{"formula": "titanium disilicide (TiSi2)", "sg": "Fddd, No. 70", "case": "cobalt atoms randomly occupying titanium lattice sites, 2.9 defects per 100 lattice sites, i.e. 9% of the Ti sublattice, static lattice, directionally averaged", "xc": "PBEsol + Kubo-Greenwood", "residual (zero-temperature) resistivity [micro-ohm cm]": 115, "ρ_res/c (c = defect concentration) [μΩ cm per % of sites]": 40}
{"formula": "Al3Sc", "sg": "Pm-3m", "case": "randomly placed Re atoms on Al sites, 12.0 per 100 lattice sites, or 16% of the Al sites, atoms at rest, averaged over directions", "xc": "LDA + Kubo-Greenwood on PBEsol geometries", "residual (zero-temperature) resistivity [micro-ohm cm]": 157, "ρ_res/c (c = defect concentration) [μΩ cm per % of sites]": 13}
{"formula": "copper (Cu)", "sg": "Fm-3m, No. 225", "case": "arsenic atoms randomly occupying copper lattice sites, defect-to-lattice-site ratio 2.9:100, frozen ions, orientationally averaged", "xc": "LDA + Kubo-Greenwood on PBEsol geometries", "residual (zero-temperature) resistivity [micro-ohm cm]": 14.8, "ρ_res/c (c = defect concentration) [μΩ cm per % of sites]": 5.1}
{"formula": "cobalt monosilicide (CoSi)", "sg": "P213, No. 198", "case": "anti-site disordering, chemical long-range order 0.90 (1 ordered, 0 random), started with aligned moments, no lattice vibrations, averaged over all directions, both spin channels combined as parallel resistors", "xc": "PBEsol + Kubo-Greenwood", "remark": "not checked against measurements; spin mixing could raise it; unreliable and perhaps mostly an artifact, as the method gives even the perfect crystal a sizable resistivity; the host has few or slow carriers, so it may be off severalfold", "residual (zero-temperature) resistivity [micro-ohm cm]": 343}
{"formula": "molybdenum (Mo)", "sg": "Im-3m, No. 229", "case": "platinum atoms randomly occupying molybdenum lattice sites, defect-to-lattice-site ratio 12.0:100, frozen ions, orientationally averaged", "xc": "r2SCAN + Kubo-Greenwood on PBEsol geometries", "residual (zero-temperature) resistivity [micro-ohm cm]": 55.7, "ρ_res/c (c = defect concentration) [μΩ cm per % of sites]": 4.6}
{"formula": "tungsten (W)", "sg": "Im-3m, No. 229", "case": "sulfur atoms randomly occupying tungsten lattice sites, defect-to-lattice-site ratio 12.0:100, frozen ions, orientationally averaged", "xc": "r2SCAN + Kubo-Greenwood on PBEsol geometries", "remark": "spin-orbit coupling, which is left out, would probably raise it; not fully relaxed", "residual (zero-temperature) resistivity [micro-ohm cm]": 108, "ρ_res/c (c = defect concentration) [μΩ cm per % of sites]": 9.0}
{"formula": "ruthenium (Ru)", "sg": "P63/mmc, No. 194", "case": "argon atoms randomly occupying ruthenium lattice sites, defect-to-lattice-site ratio 3.1:100, frozen ions, orientationally averaged", "xc": "r2SCAN + Kubo-Greenwood on PBEsol geometries", "residual (zero-temperature) resistivity [micro-ohm cm]": 32.7, "ρ_res/c (c = defect concentration) [μΩ cm per % of sites]": 10}
{"formula": "cobalt disilicide (CoSi2)", "sg": "Fm-3m, No. 225", "case": "aluminum atoms randomly occupying silicon lattice sites, 2.9 defects per 100 lattice sites, i.e. 4% of the Si sublattice, static lattice, directionally averaged", "xc": "r2SCAN + Kubo-Greenwood on PBEsol geometries", "remark": "the extrapolation to zero broadening is over 20% unsure", "residual (zero-temperature) resistivity [micro-ohm cm]": 3.7, "ρ_res/c (c = defect concentration) [μΩ cm per % of sites]": 1.3}
{"formula": "copper dialuminide (CuAl2)", "sg": "I4/mcm, No. 140", "case": "titanium atoms randomly occupying aluminum lattice sites, 6.2 defects per 100 lattice sites, i.e. 9% of the Al sublattice, static lattice, directionally averaged", "xc": "PBEsol + Kubo-Greenwood", "residual (zero-temperature) resistivity [micro-ohm cm]": 63.6, "ρ_res/c (c = defect concentration) [μΩ cm per % of sites]": 10}
{"formula": "hafnium nitride (HfN)", "sg": "Fm-3m, No. 225", "case": "tantalum atoms randomly occupying hafnium lattice sites, 12.0 defects per 100 lattice sites, i.e. 24% of the Hf sublattice, static lattice, directionally averaged", "xc": "LDA + Kubo-Greenwood on PBEsol geometries", "residual (zero-temperature) resistivity [micro-ohm cm]": 20.6, "ρ_res/c (c = defect concentration) [μΩ cm per % of sites]": 1.7}
{"formula": "a-Co50Mo50", "case": "melt-quenched, FM starting moments, ions held fixed, spin-resolved conductivities summed", "xc": "r2SCAN + Kubo-Greenwood on PBEsol geometries", "remark": "the same calculation in PBEsol missed its lab check on glasses; spin mixing could raise it; this functional tends to overestimate metals' moments; a learned potential made the glass", "ρ(T → 0) [micro-ohm cm]": 120}
{"formula": "tantalum (Ta)", "sg": "Im-3m, No. 229", "case": "iodine atoms randomly occupying tantalum lattice sites, defect-to-lattice-site ratio 6.0:100, frozen ions, orientationally averaged", "xc": "PBEsol + Kubo-Greenwood", "residual (zero-temperature) resistivity [micro-ohm cm]": 42.4, "ρ_res/c (c = defect concentration) [μΩ cm per % of sites]": 7.1}
{"formula": "Al", "sg": "Fm-3m", "case": "randomly placed In atoms on Al sites, 25.0 per 100 lattice sites, atoms at rest, averaged over directions", "xc": "PBEsol + Kubo-Greenwood", "remark": "a cell changed shape, which a film might not allow", "residual (zero-temperature) resistivity [micro-ohm cm]": 5.3, "ρ_res/c (c = defect concentration) [μΩ cm per % of sites]": 0.21}
{"formula": "nickel monosilicide (NiSi)", "sg": "Pnma, No. 62", "case": "zirconium atoms randomly occupying silicon lattice sites, 3.1 defects per 100 lattice sites, i.e. 6% of the Si sublattice, static lattice, directionally averaged", "xc": "LDA + Kubo-Greenwood on PBEsol geometries", "remark": "many defects may have changed form on relaxing", "residual (zero-temperature) resistivity [micro-ohm cm]": 76.9, "ρ_res/c (c = defect concentration) [μΩ cm per % of sites]": 25}